Calculated properties

Task: estimate the r2SCAN meta-GGA result for Pb5S4Se (#12).
Answer: min. S–1NN distance 2.970 Å and d_max from S to its first coordination shell 3.032 Å

Q: What does rVV10 give for Pb2SSe (#129) (+2.25% shear strain between [100] and [001]) (remark: doubtful)?
A: The min. S–1NN distance is 2.998 Å.

Q: What does PBE+D3(BJ) give for HfS8Ta2Zr (#10)?
A: The min. S–1NN distance is 2.465 Å and the d_max from S to its first coordination shell is 2.550 Å.

Q: What does r²SCAN+D3(BJ) give for Mo3ReS4Te4 (#6)?
A: The min. S–1NN distance is 2.393 Å and the d_max from S to its first coordination shell is 2.606 Å.

Q: What does GGA-PBEsol give for BNa3S3 (#15)?
A: The min. S–1NN distance is 1.832 Å and the d_max from S to its first coordination shell is 1.854 Å.

Task: estimate the GGA-PBE result for GeBiGaS4 (I-4m2) (at 1.5 GPa) (remark: doubtful).
Answer: min. S–1NN distance 2.376 Å

Task: estimate the DFT-LDA result for SnGeS2 (Cm) (+1.5% biaxial strain in the (001) plane, other dimensions held) (remark: doubtful).
Answer: min. S–1NN distance 2.539 Å

Q: What does r2SCAN meta-GGA give for MoNbS3 (#11)?
A: The min. S–1NN distance is 2.331 Å and the d_max from S to its first coordination shell is 2.793 Å.

Task: estimate the PBE+D3(BJ) result for S8Sn3Zr (#12).
Answer: min. S–1NN distance 2.556 Å and d_max from S to its first coordination shell 2.627 Å

Task: estimate the r2SCAN meta-GGA result for Ge2Sb2SeSTe3 (Cm).
Answer: min. S–1NN distance 2.514 Å and d_max from S to its first coordination shell 2.564 Å

Task: estimate the GGA-PBEsol result for Fe2GeS2Se (Pc).
Answer: min. S–1NN distance 2.117 Å and d_max from S to its first coordination shell 2.379 Å

Q: What does PBE+D3(BJ) give for S6Ta2W (#8)?
A: The min. S–1NN distance is 2.418 Å and the d_max from S to its first coordination shell is 2.460 Å.

Q: What does DFT-LDA give for a two-dimensional (2D) nanosheet of GaIn3SSe3 (remark: doubtful)?
A: The min. S–1NN distance is 2.322 Å.

Task: estimate the PBE+D3(BJ) result for GeS5Se3Sn3 (#6).
Answer: min. S–1NN distance 2.445 Å and d_max from S to its first coordination shell 2.608 Å

Q: What does r2SCAN meta-GGA give for Pb10S9Se (C2/m)?
A: The min. S–1NN distance is 2.954 Å and the d_max from S to its first coordination shell is 3.023 Å.

Task: estimate the GGA-PBEsol result for TaVS5 (Pm).
Answer: min. S–1NN distance 2.208 Å and d_max from S to its first coordination shell 2.386 Å